First-principles data

MnO6SnV (P21/c, monoclinic) / r2SCAN+U / density 4.98 g/cc / decomposition energy ΔEd (compound minus competing phases) 58 meV/atom
CsMo2O8Y (P2/c, monoclinic) / r2SCAN+rVV10 / density 4.77 g/cc / energy of cohesion 6.01 eV atom⁻¹
CrCu3Fe3O15Sc5 (P31m, trigonal) / r2SCAN+U+rVV10 / largest site-resolved magnetic moment 3.77 μB / spontaneous magnetization 0.00 T / FM stabilisation energy against the most favourable competing order -189 meV per magnetic atom
AgF2MnO4Sb (P-1, triclinic) / r2SCAN+U+rVV10 / largest site-resolved magnetic moment 2.67 μB / spontaneous magnetization 0.00 T / FM stabilisation energy against the most favourable competing order -1 meV per magnetic atom
AuMoNbV (P4/nmm, tetragonal) / GGA-PBEsol / density 11.50 g/cc / decomposition energy ΔEd (compound minus competing phases) 111 meV/atom / density of states at the Fermi level 1.05 per eV per atom
Mn3ReO8 (P-3m1), (0001) surface / r2SCAN meta-GGA / surface energy σ 0.83 J/m²
ScGa5As (Cm) / r2SCAN meta-GGA / density 5.61 g/cc / decomposition energy ΔEd (compound minus competing phases) 60 meV/atom / energy of cohesion 3.41 eV atom⁻¹ / density of states at the Fermi level 0.24 per eV per atom
CuGa3O6 (P2/c) / r2SCAN meta-GGA / enthalpy of formation -1.69 eV atom⁻¹
Nb2O5Si (P-1, triclinic) / r2SCAN meta-GGA / enthalpy of formation -2.69 eV atom⁻¹
BCo2PSe6 (R3, rhombohedral) / r2SCAN+rVV10 / enthalpy of formation -0.33 eV atom⁻¹
CuIn5Sr (I-4m2, tetragonal) / r2SCAN meta-GGA / density 6.70 g/cc / decomposition energy ΔEd (compound minus competing phases) 37 meV/atom / energy of cohesion 2.80 eV atom⁻¹ / density of states at the Fermi level 0.25 per eV per atom
SrHfSe3 (strontium hafnium selenide) (Cmcm, orthorhombic) / r2SCAN+rVV10 / enthalpy of formation -1.87 eV atom⁻¹
Ba2Ta4Se3S5 (Pmc21) / r2SCAN+rVV10 / net spin moment 0.00 μB per atom
GaO2Sc (P21/c, monoclinic) / PET-MAD, harmonic, on a structure that the potential relaxed and DFT didn't / lowest zone-center optical phonon frequency (MLIP, imaginary shown as negative) 29 cm⁻¹ / highest zone-centre mode wavenumber from an ML force field neglecting LO/TO splitting 704 cm⁻¹ / lowest phonon frequency at cell-doubling wavevectors from a machine-learning potential (negative if imaginary) 12 cm⁻¹ / largest imaginary phonon frequency from a machine-learning potential (given as negative, 0 if none) 0 cm⁻¹ / phonon ω_max (MLIP) 711 cm⁻¹ / mean phonon frequency ⟨ω⟩ (MLIP) 327 cm⁻¹
Li2MnNi5O8 (Cmcm, orthorhombic) / r2SCAN+U / K0 174 GPa
Mn7O12Sn (Pa-3, cubic) / r2SCAN+U / V/N 11.1 Å3/atom
B3Fe5Mn (Cmcm, orthorhombic) / r2SCAN meta-GGA / V/N 9.4 Å3/atom
CrN6Ta3 (P-1, triclinic) / r2SCAN meta-GGA / enthalpy of formation -1.15 eV atom⁻¹
ScFe (Pm-3m) / r2SCAN meta-GGA / V/N 17.0 Å3/atom
NaSbN2 (I-42d) / HSE06 hybrid DFT / calculated minimum direct energy gap 2.53 eV
CsFe3O6Sr (P21, monoclinic) / r2SCAN+U / magnetisation with non-collinear order allowed 0.00 T / m_net per magnetic atom (spins free to rotate) 0.00 μB
TiVCu2Si2 (P21/m) / a learned potential, on a structure that the potential relaxed and DFT didn't / equilibrium volume V0 from ML force field relaxation only (no DFT relaxation) 13.13 Å3/atom / MLFF formation energy E_form of the MLFF-optimised structure without DFT re-optimisation -0.388 eV atom⁻¹ / machine-learned force field energy above the hull of competing phases (MLFF-optimised geometry, not optimised by DFT) 51 meV/atom
PbBiO2Br (lead bismuth oxybromide) (I4mm, tetragonal) / r2SCAN+rVV10 / modulus of rigidity 29.5 GPa / elastic modulus (E) 75.2 GPa
AuFeNi2 (Cmcm, orthorhombic) / r2SCAN meta-GGA / enthalpy of formation -0.07 eV atom⁻¹
NiB (nickel monoboride) (Cmcm, orthorhombic) / r2SCAN+rVV10 / net spin moment 0.00 μB per atom
luzonite-type As4Ga3In / derived from G0W0@HSE06 / G0W0 correction to the HSE06 band gap 0.22 eV
AuFeSi2 (P21, monoclinic) / r2SCAN meta-GGA (remark: the magnetic order is undecided) / largest site-resolved magnetic moment 1.18 μB / spontaneous magnetization 0.00 T / Fermi-level spin polarization magnitude 0.00 % / FM stabilisation energy against the most favourable competing order -1 meV per magnetic atom
Ge4H6N2S9Zn(011) (I212121, orthorhombic) / r2SCAN meta-GGA (remark: may be polar) / surface energy σ 0.13 J/m²
MgMo2N4Zn (Pm, monoclinic) / r2SCAN meta-GGA / K0 267 GPa
AgSbTe (P-3m1, trigonal) / r2SCAN+rVV10 / density 7.08 g/cc / decomposition energy ΔEd (compound minus competing phases) 37 meV/atom / energy of cohesion 2.86 eV atom⁻¹ / density of states at the Fermi level 0.03 per eV per atom
Ag2AlO(BO3) (Pna21) / r2SCAN meta-GGA / density 5.01 g/cc / decomposition energy ΔEd (compound minus competing phases) 123 meV/atom / energy of cohesion 5.17 eV atom⁻¹
K2Si2O5·3H2O (R32, rhombohedral) / r2SCAN+rVV10 / V/N 11.1 Å3/atom